Computed values

formula	symmetry	theory	energy to release solid Se [eV per Se atom]	first-step mass loss due to Se release [%]
AgGaSeS	Cc	r2SCAN	0.75	13.7